[r2SCAN+rVV10 on rescaled r2SCAN geometries] Ti₅Si₃ (No. 193), V_Si–O complex, O adjacent to 3 Ti (remark: not checked against measurements; a site further from the vacancy may bind it more): interstitial O–vacancy binding energy without zero-point correction (positive = attractive) = -0.79 eV, O–vacancy binding energy (relative to interstitial O, positive for attraction, with r2SCAN ZPE correction) = -0.78 eV
[rev-vdW-DF2] H₂ adsorbate on W(110): vibrational zero-point energy change accompanying adsorption = 0.09 eV, adsorbate net charge from Bader charge analysis = -0.16 e, ΔΦ_ads at an area of 1.14 nm² per adsorbate = -0.15 eV, highest-frequency harmonic mode of the adsorbate = 2421 cm-1
[HSE06 on r2SCAN geometries] amorphous Ga-Zn oxide (Ga:Zn = 1:2), Zn atom (neighbours O at 1.92, 1.97, 2.03 and 2.03 Å; nearest metal Zn at 2.85 Å; 5.23 Å from the defect) at an O vacancy (charge +1; the missing O was bonded to 1 Ga and 3 Zn; nearest metals Ga at 2.0 Å, Zn at 2.2 Å, Zn at 2.3 Å, Zn at 2.7 Å and Zn at 3.3 Å) (remark: not checked against measurements; a learned potential made the glass; the isotropic part lacks core polarization; this form is never the stable one in HSE06): isotropic ⁶⁷Zn hyperfine coupling constant = 7.1 MHz, zinc-67 principal hyperfine parameter A of smallest magnitude = 6.8 MHz, principal ⁶⁷Zn hyperfine coupling constant of intermediate magnitude = 6.8 MHz, ⁶⁷Zn hyperfine principal value (largest in magnitude) = 7.6 MHz
[LC-ωPBE-D3(BJ)/SMD//B3LYP-D4 with no outer waters] the aqueous equilibrium [Hf(OH)2(H2O)6]²⁺ + C2H2O4 ⇌ [Hf(C2O4)(H2O)6]²⁺ + 2 H2O, ligand, in any protonation state: oxalate (remark: not checked against measurements, and ωB97M-V/SMD's mean absolute error on binding constants is 8.1 log units): log_10 K (25 °C) = 13.1
[r²SCAN] monoclinic HfO₂, nitrogen–fluorine complex (N_O–F_O), lowest-energy configuration for each charge state (remark: the pair may not be bound; its two charges lie on unlike sites or axes; not checked against measurements): transition level (+3/0) above E_v = 0.70 eV, pressure coefficient of the (+3/0) transition level relative to the valence band maximum = -3 meV/GPa, d[E_C − ε(+3/0)]/dP = 8 meV/GPa
[r2SCAN+rVV10//rev-vdW-DF2] elementary step MoO₂Br₂* + Si* ⟶ MoO₂Br* + SiBr* on Si-precovered Mo(110) at 10.7 Si per nm², cell cross-section 1.12 nm^2 (remark: the same calculation in rev-vdW-DF2 missed its lab check on clean surfaces' barriers; an adsorbed state may be short-lived; the surface itself rearranges; only an estimate, as no saddle converged): activation energy relative to the separately adsorbed reactants = 0.45 eV
[HSE06 on r2SCAN geometries] InGaZnO₄ quenched into the amorphous state at 270 K ps⁻¹, In atom (bonded to 4 O; to 6 O without the defect; 3.71 Å from the defect) at interstitial H (charge +1; as a hydroxyl; nearest metals Zn at 2.6 Å, Zn at 2.6 Å, Zn at 2.7 Å, In at 2.9 Å and Ga at 3.1 Å) (remark: such values missed their lab check, which had only other elements; a learned potential made the glass): ¹¹⁵In nuclear quadrupole coupling constant (C_Q) = 260 MHz
[HSE06-D3(BJ)//r2SCAN+rVV10] hydroxylated anatase TiO₂(001) with 4.7 terminal OH/nm², etch step *Ti + *OH + HBr(g) → *Ti-Br + H2O(g) (HBr turning OH into H2O), 1.28 nm^2 surface supercell (remark: not checked against measurements; a barrierless path may exist; a higher saddle may lie on the way; the saddle covers only a later part of the step): activation barrier relative to the initial state = 0.40 eV, TS energy relative to separated reactants = -0.25 eV